| Formula | System | Method | Aluminum–arsenic separation along the bond to the leaving group [Å] |
|---|---|---|---|
| first intermediate of H2O2-mediated aqueous oxidation of the Al-As bond in Al(OH)2(H2O)-AsH2, a cluster representing AlAs | 3 further explicit waters, etchant at 1 mol/L, multistep oxidation; at this point: with the bond whole and a new group other than water on the metal | B3LYP-D4/C-PCM | 2.482 |